Calculated properties

Within DFT (r2SCAN), CoFe5Ga6 [P2/m, #10] is found to have a mass per unit volume of 8.20 g/cm^3, a decomposition energy (negative if stable) of 64 meV/atom, a cohesion energy of 3.84 eV atom⁻¹ and a DOS at EF of 0.22 per eV per atom.
Within DFT (r2SCAN), Y2Mo4O15 [P21/c] is found to have a mass per unit volume of 3.98 g/cm^3, a decomposition energy (negative if stable) of -3 meV/atom and a cohesion energy of 6.10 eV atom⁻¹.
Within DFT (PBEsol), Ag3Ga5La2 [P-4m2, #115] is found to have a mass per unit volume of 7.84 g/cm^3, a decomposition energy (negative if stable) of 2 meV/atom and a DOS at EF of 0.38 per eV per atom.
Within r²SCAN+D4, As2Se [P-3m1, #164] is found to have a mass per unit volume of 5.51 g/cm^3, a decomposition energy (negative if stable) of 30 meV/atom and a DOS at EF of 0.07 per eV per atom.
double perovskite BiLuO6Sr2 (spin polarisation off) was studied in DFT (r2SCAN), where its mass per unit volume equals 7.50 g/cm^3 and its cohesion energy equals 5.40 eV atom⁻¹.
Within DFT (r2SCAN), Ba3O9SrTa2 [P-3m1, #164] is found to have a mass per unit volume of 7.16 g/cm^3, a decomposition energy (negative if stable) of -18 meV/atom and a cohesion energy of 6.57 eV atom⁻¹.
Au8BaSn3Sr2 [Pnnm, #58] was studied in DFT (r2SCAN), where its mass per unit volume equals 11.25 g/cm^3, its decomposition energy (negative if stable) equals 7 meV/atom, its cohesion energy equals 3.66 eV atom⁻¹ and its DOS at EF equals 0.29 per eV per atom.
Ag3Ca2Zn [Cm, #8] was studied in revTPSS, where its mass per unit volume equals 5.92 g/cm^3 and its DOS at EF equals 0.46 per eV per atom.
Within DFT (r2SCAN), Fe4Si2Zr [P4_2/mnm, #136] (spin polarisation off) is found to have a mass per unit volume of 7.17 g/cm^3, a cohesion energy of 4.98 eV atom⁻¹ and a DOS at EF of 1.244 per eV per atom. Experimentally, Fe4Si2Zr (P42/mnm) has a density of 6.63 g/cm³.
NSi48Y16 [P4mm, #99] (spin polarisation off) was studied in DFT (r2SCAN), where its mass per unit volume equals 4.06 g/cm^3, its cohesion energy equals 4.83 eV atom⁻¹ and its DOS at EF equals 0.33 per eV per atom.
Cu6In6Nd [Immm, #71] was studied in DFT (r2SCAN), where its mass per unit volume equals 8.76 g/cm^3, its decomposition energy (negative if stable) equals 6 meV/atom and its DOS at EF equals 0.22 per eV per atom.
DyMg2Ru [Pnma, #62] was studied in DFT (r2SCAN), where its mass per unit volume equals 6.18 g/cm^3, its decomposition energy (negative if stable) equals 30 meV/atom and its DOS at EF equals 0.54 per eV per atom.
Sr2Ho3Te6 [C2/m] was studied in DFT (r2SCAN), where its mass per unit volume equals 6.22 g/cm^3, its decomposition energy (negative if stable) equals 13 meV/atom and its DOS at EF equals 0.30 per eV per atom.
Within DFT (r2SCAN), Ir8B [Fm-3m] (no spin) is found to have a mass per unit volume of 21.01 g/cm^3, a cohesion energy of 6.89 eV atom⁻¹ and a DOS at EF of 0.952 per eV per atom.
CoHg8Se12Zn3 [P1, #1] was studied in r²SCAN+rVV10, where its mass per unit volume equals 7.36 g/cm^3, its decomposition energy (negative if stable) equals 26 meV/atom and its cohesion energy equals 2.39 eV atom⁻¹.
rhombohedral Bi2Te3 [R-3m] was studied in optB86b-vdW, where its mass per unit volume equals 7.66 g/cm^3 and its decomposition energy (negative if stable) equals -24 meV/atom. In the lab, Bi2Te3 (R-3m) shows a density of 7.73 g/cm³ (298 K).